[HSE06 on r2SCAN geometries] amorphous InGaZnO4 of low density (5.24 g/cm³), O atom (bonded to 2 Ga and 1 Zn; 3.78 Å from the defect) at interstitial H (charge -1; as a hydroxyl; nearest metals Ga at 2.5 Å, In at 2.6 Å, In at 2.9 Å, Ga at 2.9 Å and In at 3.0 Å) (remark: such values missed their lab check; a learned potential made the glass; metals trap two of the electrons, and in HSE06 such forms are almost never as stable as charge +1; includes a lasting rearrangement of the glass): quadrupole coupling C_Q of ¹⁷O = 5.56 MHz
[LAK on r2SCAN geometries] amorphous oxide with a metal composition of In:Ga:Zn = 1:3:2, O atom (bonded to 1 In, 2 Ga and 1 Zn; 2.58 Å from the defect) at an O vacancy holding one H (charge +1; as H on metal; the missing O was bonded to 1 In and 3 Ga; nearest metals Ga at 1.6 Å, Ga at 2.3 Å, In at 2.4 Å, Ga at 2.5 Å and Ga at 3.1 Å) (remark: such values missed their lab check; a learned potential made the glass): quadrupole coupling C_Q of ¹⁷O = 2.63 MHz